First-principles data

Ba₄Nb₂WO₁₂ (R3̄m) by r2SCAN => net magnetic moment 0.00 μB per atom
PrRhGe (Pnma) by r2SCAN (remark: 4f moments left out) => net magnetic moment 0.00 μB per atom